Computed values

amorphous InGaZnO4 of low density (4.75 g/cm³), O atom (neighbours Ga at 1.92 Å (which has 4 O), In at 2.19 Å (5 O), In at 2.23 Å (5 O), Zn at 2.23 Å (4 O); 3.85 Å from the defect) at an O vacancy (charge 0; the missing O was bonded to 2 Ga and 1 Zn; nearest metals Ga at 2.1 Å, Ga at 2.4 Å, Zn at 2.6 Å, In at 3.6 Å and In at 3.6 Å)
functional: r²SCAN ΔSCF
remark: not checked against measurements; a learned potential made the glass
core-level O 1s binding-energy shift (relative to its element's mean in the defect-free film): -0.20 eV